Calculated properties

Crystal & Symmetry & Case & Method & Result \\
\hline
orthorhombic AcCoO$_{3}$ & No. 72 & - & r²SCAN+U & ρ$_{calc}$ 8.94 g/cm³ \\
hexagonal Y$_{4}$CoSi$_{2}$ & No. 174 & - & r2SCAN & cell volume per atom 23.1 A^3/atom \\
orthorhombic Ba2SiO4 & Pnma & - & r2SCAN & K$_{0}$ 80 GPa \\
tetragonal LiMgCdAlTe$_{4}$ & No. 82 & - & r²SCAN+rVV10 & K$_{0}$ 36 GPa \\
ScAl4Bi4 & Pm & - & r²SCAN+rVV10 & ρ$_{calc}$ 7.28 g/cm³; decomposition energy ΔE$_{d}$ (compound minus competing phases) 78 meV per atom; E$_{coh}$ 3.40 eV atom⁻¹; DOS at the Fermi level 0.33 per eV per atom \\
trigonal Mg$_{8}$Fe$_{2}$O$_{11}$ & No. 164 & - & r2SCAN & μ₀M (noncollinearity allowed) 0.00 T; net moment per magnetic atom from an unconstrained noncollinear calculation 0.00 Bohr magnetons \\
Nb3Cr2In & Fd-3m & - & r2SCAN & net spin moment 0.38 μB per atom \\
trigonal Sn$_{2}$Ge$_{2}$Sb$_{5}$ & No. 164 & spin-restricted & r²SCAN+rVV10 & ΔH$_{f}$ 0.03 eV atom⁻¹ \\
Mn2Fe5 & P-1 & (1-10) surface & r2SCAN & work function φ 3.88 eV \\
rhombohedral MnRu$_{7}$Si$_{8}$ & No. 146 & - & r2SCAN & ρ$_{calc}$ 7.89 g/cm³; decomposition energy ΔE$_{d}$ (compound minus competing phases) 1 meV per atom; E$_{coh}$ 5.92 eV atom⁻¹; DOS at the Fermi level 0.33 per eV per atom \\
rhombohedral TiTaO$_{3}$F$_{3}$ & No. 146 & - & r2SCAN & ΔH$_{f}$ -3.42 eV atom⁻¹ \\
rhombohedral MgV$_{2}$TcO$_{6}$ & No. 146 & - & r2SCAN & largest local moment 1.51 Bohr magnetons; magnetization 0.11 T; magnitude of the spin polarization at the Fermi level 100 %; energy by which FM order is favored over the best competing order -176.2 meV per magnetic atom \\
monoclinic Li$_{2}$Ti$_{2}$NbN$_{5}$ & No. 15 & spin-restricted & r2SCAN & ρ$_{calc}$ 3.98 g/cm³; E$_{coh}$ 5.69 eV atom⁻¹ \\
tetragonal Al$_{2}$TiS$_{4}$ & No. 91 & - & r²SCAN+rVV10 & ΔH$_{f}$ -1.32 eV atom⁻¹ \\
tetragonal Mg$_{4}$Ni$_{2}$SiO$_{8}$ & No. 139 & - & r²SCAN+U & largest altermagnetic band splitting 0.63 eV; average altermagnetic (AM) splitting of opposite-spin bands 0.081 eV; energy by which the lowest altermagnetic ordering is favored over its best non-AM competitor 26.3 meV per magnetic atom \\
orthorhombic ZrSn$_{2}$ & No. 63 & - & r2SCAN & ΔH$_{f}$ -0.42 eV atom⁻¹ \\